Computed values

AlI* + H* → Al* + HI* on Al/Co-terminated CoAl(110) by r2SCAN+rVV10//rev-vdW-DF2 (remark: this method puts whole depositions too far uphill; the slab's lower magnetic state isn't used) → ΔE_rxn (species adsorbed separately) 2.30 eV
regular Al-O bond near the interface of Al2O3 on Al0.25Ga0.75N(0001), 1.6 Å into the amorphous Al2O3 from interface 1, the Ga face, (0001), of Al0.25Ga0.75N against Al2O3, total charge 0, reaction: among the atoms of Al-O + H2O, a step that breaks Ga-O, O-Al, O-Al, Al-O and O-H and forms Ga-O, Al-O, O-H, O-Al, Al-O, Al-O and Al-O by r2SCAN+rVV10 + transition-state theory with a kT/h prefactor (remark: one path at one site in one model; a more direct path may be much lower; more than one step, with one saddle converged; not checked against measurements) → log10(k_forward [s⁻¹]), ZPE included, at 125 °C 5.4, log10(k_forward [s⁻¹]), ZPE included, at 400 °C 8.7, log10(k_rev/s⁻¹) with zero-point energy correction at 125 °C -3.2, log10(k_rev/s⁻¹) with zero-point energy correction at 400 °C 3.6
half-Heusler MgNiBi by PBEsol + Boltzmann transport (remark: the same calculation in r2SCAN missed its lab check) → ρ_ph(295 K) 9.68 micro-ohm cm, ρ_ph(373 K) 12.4 micro-ohm cm, ρ_ph(673 K) 22.7 micro-ohm cm
SiC (carborundum) in P63mc, Li_i at the (0001) quadruple Shockley-type stacking fault (4,4), 4H polytype, Zhdanov notation read toward the Si face, charge state +1, relative to its most stable bulk site on the lower-energy side of the polar fault by r2SCAN (VASP) (remark: not checked against measurements; uncertain by about 0.01 eV from the potential step across the fault) → E_site (4.7 Å from the fault midplane toward the anion face, neighbors: 4 C) 0.066 eV, relative energy of the site coordinated by 4 Si and 6 C atoms, 12.3 Å from the fault centre towards the cation-terminated face 1.639 eV, defect site energy at a distance of 12.9 Å from the central plane of the fault in the cation-face direction (coordination: 4 C) 0.252 eV, E_site (12.9 Å from the fault midplane toward the anion face, neighbors: 4 Si + 6 C) 1.386 eV, E_site (14.9 Å from the fault midplane toward the anion face, neighbors: 3 C) 0.185 eV